Computed values

According to r2SCAN, Ag$_3$MnSc$_4$ (P4/mmm) has a Sc–Mn nearest-neighbor distance of 2.92 Å and a Sc–Ag nearest-neighbor distance of 2.96 Å.
At the r2SCAN+rVV10 level, NaTlBa2Br6 (R3) shows a Na–Br nearest-neighbor distance of 2.95 Å, a Ba–Br nearest-neighbor distance of 3.17 Å and a Tl–Br nearest-neighbor distance of 3.20 Å.
According to r2SCAN, CoRh4Al5 (P4/mmm) has a Co–Al nearest-neighbor distance of 2.49 Å and a Rh–Al nearest-neighbor distance of 2.56 Å.
According to r2SCAN+rVV10, Cl$_3$GaHg (P2$_1$) has a Ga–Cl nearest-neighbor distance of 2.18 Å and a Hg–Ga nearest-neighbor distance of 2.47 Å.
At the r2SCAN level, AgAu$_2$In (Fm$\bar{3}$m) shows an Au–Ag nearest-neighbor distance of 2.88 Å and an Au–In nearest-neighbor distance of 2.88 Å.
At the r2SCAN+U level, Li4ZnFeO6 (C2) shows a Fe–O nearest-neighbor distance of 1.82 Å, a Zn–O nearest-neighbor distance of 1.97 Å and a Li–O nearest-neighbor distance of 2.01 Å.
At the r2SCAN level, GeMoNb (Pnma) shows a Mo–Ge nearest-neighbor distance of 2.53 Å and a Nb–Ge nearest-neighbor distance of 2.67 Å.
At the r2SCAN level, Al$_3$N$_3$V$_4$Zr$_2$ (C2/c) shows a V–N nearest-neighbor distance of 1.98 Å, a Zr–N nearest-neighbor distance of 2.27 Å and a nearest-neighbour Al–Al distance of 2.61 Å.
According to r2SCAN+rVV10, Cs6CmS4 (P63mc) has a minimum Cm–S interatomic distance of 2.64 Å and a Cs–S nearest-neighbor distance of 3.49 Å.
According to r2SCAN, Cd$_2$NaO$_6$Os (P2$_1$/c) has an Os–O nearest-neighbor distance of 1.84 Å, a Cd–O nearest-neighbor distance of 2.21 Å and a Na–O nearest-neighbor distance of 2.26 Å.
According to r2SCAN, MnPt$_2$Ti (P4/mmm) has a Mn–Pt nearest-neighbor distance of 2.74 Å and a Ti–Pt nearest-neighbor distance of 2.74 Å.
At the r2SCAN+rVV10 level, FrCmSe$_4$ (P4/nbm) shows a nearest-neighbour Se–Se distance of 2.40 Å, a minimum Cm–Se interatomic distance of 3.02 Å and a Fr–Se nearest-neighbor distance of 3.76 Å.
According to r2SCAN, BFe$_6$Ta$_2$ (I4/mmm) has a Fe–B nearest-neighbor distance of 1.95 Å and a Ta–Fe nearest-neighbor distance of 2.60 Å.
At the r2SCAN level, Ag$_2$F$_5$Rb (C2/c) shows an Ag–F nearest-neighbor distance of 2.04 Å and a Rb–F nearest-neighbor distance of 2.88 Å.
At the r2SCAN level, Co$_3$Ge$_8$La$_4$ (Pmm2) shows a Co–Ge nearest-neighbor distance of 2.32 Å, a nearest-neighbour Ge–Ge distance of 2.58 Å and a La–Ge nearest-neighbor distance of 3.16 Å.
According to r2SCAN, Au$_5$HfPd$_4$ (P$\bar{1}$) has a Hf–Pd nearest-neighbor distance of 2.76 Å, a Pd–Au nearest-neighbor distance of 2.81 Å and a nearest-neighbour Au–Au distance of 2.84 Å.